DFT results

SnGeSSe, nanosheet, -1% uniaxial strain along a shortest lattice vector | DFT (PBEsol) | ionization energy: 4.56 eV
Zn2NI, nanosheet | WC (remark: doubtful) | ionization energy: 4.65 eV
MoSe2, nanosheet, +0.5% biaxial strain in its plane | DFT (PBEsol) | ionization energy: 5.39 eV
TiS3, nanosheet | DFT (r2SCAN) | ionization energy: 5.59 eV
PbSe, nanosheet, +2% biaxial strain in its plane | DFT (PBEsol) | ionization energy: 4.63 eV
AgCrP2Se6, nanosheet, +3.6% uniaxial strain in its plane, at right angles to a shortest lattice vector, other dimensions held | hybrid DFT (HSE06) | ionization energy: 6.17 eV
Cu2MoS4, nanosheet | HSEsol | ionization energy: 6.52 eV
InSe, nanosheet, +1% biaxial strain in its plane | DFT (PBE) | ionization energy: 5.90 eV
GeSb2STe3, nanosheet, +1.6% uniaxial strain along a shortest lattice vector | DFT (r2SCAN) (remark: doubtful) | ionization energy: 4.54 eV
Al2BN3, nanosheet, -2% biaxial strain in its plane | PBE+D3 | ionization energy: 5.33 eV
ordered Hf0.5Zr0.5S2, nanosheet | DFT (PBE) | ionization energy: 6.47 eV
BiTeI, nanosheet, +2% biaxial strain in its plane | PBE+rVV10L (remark: doubtful) | ionization energy: 6.06 eV
CaZnCl4, nanosheet, +1.5% biaxial strain in its plane | HSE06@PBE | ionization energy: 8.93 eV
Bi2SSeTe, nanosheet, +0.75% biaxial strain in its plane | DFT (r2SCAN) (remark: doubtful) | ionization energy: 6.23 eV
Ti2W2MoS10, nanosheet, on the lattice of Nb2W2MoS10 | optB88-vdW | ionization energy: 6.32 eV
In2Ga2S3Te, nanosheet | hybrid DFT (HSE06) | ionization energy: 6.03 eV
BiSbSeTe2, nanosheet, +1.5% uniaxial strain in its plane, at right angles to a shortest lattice vector | PW91 | ionization energy: 5.07 eV
Pt2SSe2Te, nanosheet | DFT-LDA (remark: doubtful) | ionization energy: 5.28 eV
Al4TeSe2S, nanosheet | DFT (r2SCAN) (remark: doubtful) | ionization energy: 5.71 eV
ZrMo2O8, nanosheet, +1% biaxial strain in its plane | LAK | ionization energy: 9.17 eV
PTeBiSe2, nanosheet | DFT (r2SCAN) (remark: doubtful) | ionization energy: 4.90 eV
VS2, sheet | RPBE | ionization energy: 5.87 eV
CdNi2Br6, sheet, +1% uniaxial strain in its plane, at right angles to a shortest lattice vector | DFT (PBEsol) | ionization energy: 6.03 eV
ordered W0.5Mo0.5S2, nanosheet, +3% uniaxial strain in its plane, at right angles to a shortest lattice vector | hybrid DFT (HSE06) | ionization energy: 6.26 eV